Calculated properties

crystal	symmetry	theory	average volume per atom [Å³ per atom]
Li19Cd10In2Sn8SbS39	P1, #1	DFT (r2SCAN)	23.1